Compound	Space group	System	Theory	Remark	Result
O segregant at the Al-terminated Ir(111)/α-Al2O3(0001) coincidence interface	-	solute replacing the most open Ir atom, one per 0.77 nm², 3:1 surface-cell coincidence, 30° rotation, strain on Al2O3 -1.1% and -1.1%	r²SCAN	not checked against measurements; an idealized interface, with no sites tried inside the Al2O3; the cell's two interfaces act on each other across the thin layer; the solute relaxes over 1 Å off that site	segregation energy relative to a substitutional site in bulk Ir (negative = favorable segregation) -1.68 eV
CdI2(s)	-	layered structure, space group P-3m1, 1 formula unit per primitive cell	r2SCAN-D4//rev-vdW-DF2	the same calculation in rev-vdW-DF2 missed its lab check on differences between like compounds; melting and decomposition are ignored	log10 vapour pressure (Pa) at 25 °C -10.4; log10 vapour pressure (Pa) at 300 °C 1.0; log10 vapour pressure (Pa) at 350 °C 2.0; log10 vapour pressure (Pa) at 400 °C 2.8; equilibrium sublimation temperature at p = 1 Torr 631 K
alpha-quartz silicon dioxide	-	pair made of substitutional C on the O site and substitutional B on the Si site (C_O–B_Si), charge 0, C1 symmetry, local vibrational mode: the highest of 3, mainly a stretch of O-B	r²SCAN	-	proportion of the vibrational mode's kinetic energy localised on the boron of the defect 0.52; modal KE fraction (O neighbour, 1.35 Å from defect B) 0.34; proportion of the vibrational mode's kinetic energy localised on the carbon of the defect 0.03; polar angle θ of the displacement relative to c (defect B) 75 deg
a Si dangling bond (backed by two Ge and one Si) near the interface of HfO2/SiO2 on Si0.75Ge0.25(001) strained to Si	-	0.6 Å into the Si0.75Ge0.25 from interface 4, the lower (001) face of Si0.75Ge0.25 against SiO2, total charge +1, reaction: Si-H + H on an anion → bare Si + H2	HSE06 + transition-state theory with a kT/h prefactor	one path at one site in one model; an end point may not be fully relaxed; this method missed its lab check	order of magnitude, log10(k/s⁻¹), of the forward rate with zero-point vibrational energy correction at 125 °C 8.9; order of magnitude, log10(k/s⁻¹), of the forward rate with zero-point vibrational energy correction at 400 °C 10.8
AlN(0001) with 75% of the surface Al atoms bearing NH2 and 25% bearing NH3	-	reaction N-H* + HfCpCl3 → N-HfCl3* + CpH (HfCpCl3 = trichloro(cyclopentadienyl)hafnium), cell footprint 1.00 nm², gas pressure set to 10 Pa	transition-state theory on optB88-vdW//r2SCAN+rVV10	r2SCAN+rVV10 missed its lab check on sticking probabilities; the polar slab has an unscreened field; the saddle may be that of another motion; with estimated vibrations	log10 of the net rate per site in s⁻¹ at 150 °C, ignoring competing reactions -12.8; log10 of the net rate per site in s⁻¹ at 250 °C, ignoring competing reactions -11.0; log10 of the net rate per site in s⁻¹ at 350 °C, ignoring competing reactions -9.7; log10 of the net rate per site in s⁻¹ at 450 °C, ignoring competing reactions -8.8
fluorinated rutile SnO2(110) surface (4.7 terminal F/nm², 4.7 bridging F/nm²)	-	surface O atom (bonded to 3 Sn; 2.0 Å below the surface's top heavy atom; one of 12 alike)	r2SCAN+rVV10	-	shortest O–Sn bond 2.02 angstrom; longest O–Sn bond length 2.09 angstrom
amorphous-phase Ga2O3	-	Ga atom (with a share of the trapped electrons; neighbours O at 1.89, 1.92 and 2.08 Å; nearest metal Ga at 2.54 Å; 1.28 Å from the defect) at an O vacancy holding one H (charge -1; as H on metal; the missing O was bonded to 3 Ga; nearest metals Ga at 1.3 Å, Ga at 1.6 Å, Ga at 2.6 Å, Ga at 3.5 Å and Ga at 3.5 Å)	LAK on r2SCAN geometries	such values missed their lab check; a learned potential made the glass; metals trap two of the electrons, and in HSE06 such forms are almost never as stable as charge +1	⁷¹Ga quadrupolar coupling constant C_Q -34.7 MHz; η (EFG) 0.73
one N atom replacing one O atom in amorphous In-Ga-Zn oxide (In:Ga:Zn atomic ratio 4:2:3)	-	E_F = E_CBM, μ referenced to ½N2 and ½O2	HSE	a learned potential made the glass; not checked against measurements, and a related check on crystals missed; a single hole may be bound too weakly	root-mean-square deviation of the formation energy from its site average, charge 0 0.22 eV
CoSi2 (cobalt disilicide)	Fm-3m	random substitution of silicon by boron, mean over directions with stationary atoms, defect-to-lattice-site ratio 12.1:100, or 18% of the silicon positions	PBEsol + Kubo-Greenwood	not checked against measurements; many defects may have changed form on relaxing	ρ_res 218 μΩ·cm; residual electrical resistivity normalized by defect concentration 18 μΩ cm per % of sites
Si (silicon)	-	Pt on a lattice site (Pt_Si), defect charge +1, spin moment 1 μ_B, 1×10²⁰ defects per cm³, phonon-electron scattering not included	HSE06 (partly with r2SCAN force constants) + T-matrix and Boltzmann transport	the same calculation in r2SCAN missed its lab check on dopants that give free carriers; leaves out scattering by the defect's spin or reorientation; rough, as its electronic state depends on the k-points	mean phonon scattering rate at 1 THz due solely to defect-induced IFC changes 4.1 ns⁻¹; mean phonon scattering rate at 1.5 THz due solely to defect-induced IFC changes 50 ns⁻¹; mean phonon scattering rate at 2 THz due solely to defect-induced IFC changes 630 ns⁻¹; mean phonon scattering rate at 3 THz due solely to defect-induced IFC changes 100 ns⁻¹; mean phonon scattering rate at 4 THz due solely to defect-induced IFC changes 110 ns⁻¹; mean phonon scattering rate at 6 THz due solely to defect-induced IFC changes 110 ns⁻¹
vitreous Si4O5N2	-	one Kr atom, at the bottleneck of one simulation cell, within a ring of 8 Si, 3 N and 5 O, centered 1.86 Å from the nearest atom of the unperturbed glass, shortest contact Kr···O 2.57 Å	rev-vdW-DF2 on r2SCAN+rVV10 geometries	not checked against measurements; a learned potential made the glass	E_a for permeation (highest transition state on the easiest route through the glass vs. the free gas) 1.90 eV; diffusion barrier (highest point on the lowest-barrier path through the glass, relative to the lowest-energy site) 1.79 eV
tetragonal (P42/nmc) ZrO2 with Ga on 6.25% of the cation sites and F on 3.12% of the anion sites	-	stress-free, one quasi-random Zr30Ga2O62F2 cell	GGA-PBEsol	not checked against measurements	average high-frequency dielectric constant ε_∞ 5.40